Computed values

| compound | space group | case | method | defect formation enthalpy ΔHf [eV] |
|---|---|---|---|---|
| sulvanite-type copper niobium sulfide | - | neutral vacant Cu site (Va_Cu), Cu-rich chemical potentials | r²SCAN | 1.13 |
| ScGeTe4 | Cmc21 | neutral Te vacancy, Te-rich | r²SCAN+rVV10 | 0.77 |